Simulation summary

PdxNi1−xTe2 (x = 0.5) [P-3m1, trigonal], substitutionally disordered alloy / r2SCAN+rVV10 / mixing energy 5.0 meV/atom / interaction parameter 0.060 eV per shared site / density 7.91 g/cm³ / volume above Vegard's law 0.4 %